We ran r²SCAN+U on Ba2MnFeO6 [P-3m1] and found that its density is 6.19 g/cm^3, its signed distance to the hull of all other phases (positive above) is 18 meV per atom and its electronic DOS g(EF) is 0.04 per eV per atom.

When Pt2SeBr2 [C2/c, no. 15] is calculated with r2SCAN, the density is 8.21 g/cm^3, the signed distance to the hull of all other phases (positive above) is 4 meV per atom and the atomisation energy per atom is 3.67 eV atom⁻¹.

We ran r2SCAN on Li7Fe4S8 [Cm] and found that its density is 2.52 g/cm^3, its signed distance to the hull of all other phases (positive above) is 66 meV per atom and its atomisation energy per atom is 3.83 eV atom⁻¹.

When LiUN2 [I4_1/amd, no. 141] is calculated with PBE, the density is 8.56 g/cm^3, the atomisation energy per atom is 5.80 eV atom⁻¹ and the electronic DOS g(EF) is 0.63 per eV per atom.

We ran r²SCAN+rVV10 on AcSn2Br7 [P21/m] and found that its density is 5.14 g/cm^3 and its atomisation energy per atom is 3.54 eV atom⁻¹.

When LiLuMgSe3 [R3m, no. 160] is calculated with r²SCAN+rVV10, the density is 5.27 g/cm^3, the signed distance to the hull of all other phases (positive above) is 36 meV per atom and the atomisation energy per atom is 4.42 eV atom⁻¹.

We ran PBE on cubic Laves phase NaAu2 and found that its density is 11.08 g/cm^3, its signed distance to the hull of all other phases (positive above) is -72 meV per atom, its atomisation energy per atom is 2.76 eV atom⁻¹ and its electronic DOS g(EF) is 0.26 per eV per atom.

When RbGd3Cu2O6 [R-3m, no. 166] is calculated with PBE, the density is 6.37 g/cm^3, the signed distance to the hull of all other phases (positive above) is 48 meV per atom and the atomisation energy per atom is 5.55 eV atom⁻¹.

We ran r2SCAN on ScMnCo4 [P6_3mc, no. 186] and found that its density is 7.17 g/cm^3, its atomisation energy per atom is 4.60 eV atom⁻¹ and its electronic DOS g(EF) is 0.76 per eV per atom.

When Ho2Lu4O9 [Cm, no. 8] is calculated with r2SCAN, the density is 9.89 g/cm^3 and the signed distance to the hull of all other phases (positive above) is 36 meV per atom.

We ran PBE on Tm3Pd4Ge4 [Immm, no. 71] and found that its density is 9.96 g/cm^3, its signed distance to the hull of all other phases (positive above) is -4 meV per atom and its electronic DOS g(EF) is 0.62 per eV per atom.

When La3Pt2Ge5 [Cmcm, no. 63] is calculated with r2SCAN, the density is 8.64 g/cm^3, the signed distance to the hull of all other phases (positive above) is 15 meV per atom, the atomisation energy per atom is 5.28 eV atom⁻¹ and the electronic DOS g(EF) is 0.31 per eV per atom.

When Ca4PbO5 [R-3m, no. 166] is calculated with r2SCAN, the density is 5.11 g/cm^3 and the atomisation energy per atom is 5.30 eV atom⁻¹.

We ran r2SCAN on NbMn2Ge2 [I4/mmm, no. 139] and found that its density is 7.70 g/cm^3, its signed distance to the hull of all other phases (positive above) is 205 meV per atom, its atomisation energy per atom is 4.24 eV atom⁻¹ and its electronic DOS g(EF) is 0.58 per eV per atom.

When PbTiTeO6 [P312] is calculated with r2SCAN, the density is 6.27 g/cm^3, the signed distance to the hull of all other phases (positive above) is -23 meV per atom and the atomisation energy per atom is 4.91 eV atom⁻¹.

We ran r2SCAN on CsFeNbSe4 [I-4] and found that its density is 4.37 g/cm^3 and its signed distance to the hull of all other phases (positive above) is 47 meV per atom.

We ran r2SCAN on ZrZnAl2 [P4/mmm, no. 123] and found that its density is 5.24 g/cm^3, its signed distance to the hull of all other phases (positive above) is -14 meV per atom, its atomisation energy per atom is 4.10 eV atom⁻¹ and its electronic DOS g(EF) is 0.25 per eV per atom.

We ran r2SCAN on Cr2Be3B [P6_3/mmc, no. 194] and found that its density is 4.76 g/cm^3, its signed distance to the hull of all other phases (positive above) is 71 meV per atom, its atomisation energy per atom is 4.31 eV atom⁻¹ and its electronic DOS g(EF) is 0.42 per eV per atom.

We ran r²SCAN+rVV10 on BiCrCl6 [R3, no. 146] and found that its density is 3.76 g/cm^3, its signed distance to the hull of all other phases (positive above) is 21 meV per atom and its atomisation energy per atom is 3.16 eV atom⁻¹.

When SrLa2Pt2 [P4/mbm, no. 127] is calculated with PBE, the density is 8.96 g/cm^3, the signed distance to the hull of all other phases (positive above) is 61 meV per atom, the atomisation energy per atom is 5.10 eV atom⁻¹ and the electronic DOS g(EF) is 0.85 per eV per atom.

We ran r²SCAN+rVV10 on Pb3Re2O8F4 [C2, no. 5] and found that its density is 7.33 g/cm^3 and its atomisation energy per atom is 5.03 eV atom⁻¹.

We ran r2SCAN on Tb(OH)3 (terbium(III) hydroxide) [P6_3/m, no. 176] and found that its density is 3.94 g/cm^3. In the lab, Tb(OH)3 (hexagonal, P63/m) shows a density of 5660 kg/m³.

When wurtzite-derived BeCN2 is calculated with r2SCAN, the density is 3.32 g/cm^3 and the atomisation energy per atom is 5.72 eV atom⁻¹.

We ran r2SCAN on ZrAl8C7 [R-3m, no. 166] and found that its density is 3.48 g/cm^3, its signed distance to the hull of all other phases (positive above) is 11 meV per atom, its atomisation energy per atom is 5.80 eV atom⁻¹ and its electronic DOS g(EF) is 0.06 per eV per atom.